Computed values

HSE06 run on zircon (ZrSiO₄), lanthanum replacing zirconium neighboring a hydrogen interstitial defect, charge -1, spin 1/2, about C1 symmetry, nucleus: H with 1 O at 0.99 Å, part of the defect, 2.61 Å from the atom with the most spin (remark: this charge is never the stable one) finished: weakest principal component of the ¹H hyperfine interaction = 3.54 MHz, median-magnitude eigenvalue of A(¹H) = 5.31 MHz, largest-magnitude principal value of the ¹H hyperfine tensor = 17.2 MHz
a mean-field microkinetic model on r2SCAN+rVV10//rev-vdW-DF2 (worse than guessing on published processes) run on thermal ALD of MoSi2 on Si-terminated hexagonal MoSi2(10-11) from MoCl4, then SiH4, then H2, doses: 10 Pa for 2 s then 100 Pa for 10 s then 100 Pa for 10 s, with 5 s purges (remark: this model missed its lab check; some by-products' volatility is assumed; saturation is unsure, as dense layers rebuild the surface; self-limited growth) finished: net GPC (Mo, 300 °C) = 5.4 atoms/nm², net GPC (Si, 300 °C) = 11 atoms/nm²
r2SCAN run on amorphous In-Zn oxide (In:Zn = 1:5), O atom (bonded to 4 Zn; 3.32 Å from the defect) at an O vacancy with one H 2.6 Å away (charge +1; as H on metal; the missing O was bonded to 1 In and 3 Zn; the metals nearest to the vacant site are Zn at 2.4 Å, Zn at 2.6 Å, Zn at 2.7 Å, In at 2.9 Å and Zn at 3.1 Å) (remark: not checked against measurements; a learned potential made the glass; includes a lasting rearrangement of the glass; without the cell's charged background, about 0.2 eV higher per unit of positive charge; with the core hole its sign may differ) finished: O 1s BE shift (initial state only) vs. mean O BE of the defect-free film = 0.11 eV, initial-state O 1s core-level binding energy shift relative to the same atom in the defect-free structure = 0.28 eV
r2SCAN+rVV10 run on amorphous SiO₂ with 4.1 OH groups per square nanometer, reaction O-H* + O-Ta(NMe2)4* → (O)2Ta(NMe2)3* + HNMe2 (later ligand exchange; following O-H* + Ta(NMe2)5 → O-Ta(NMe2)4* + HNMe2; the grafted Ta is bonded to one O of the surface), surface supercell of 1.45 nm² (remark: one patch of a glass that a learned potential made; the saddle may be that of another motion) finished: ZPE contribution to the activation energy = 0.04 eV